PbVGe₂O₇ (Ama2) | PBE+U | magnetic moment: 0.1 μB/atom
NiCu₂Al₃ (Fmm2) | PBEsol | V/N: 13 A^3/atom
TiTa₂NbN₄ (P2/m) | r2SCAN+rVV10 | mean density of states in a window of roughly ±0.2 eV centred on E_F: 0.422 states/eV per atom
MgZn₅Se₃Te₃ (P3m1), shear strain of +3.38% between the [112̄0] and [0001] directions | LAK (remark: doubtful: the differences between the cells may be largely numerical noise or rounding) | CBM effective mass: 0.19 m0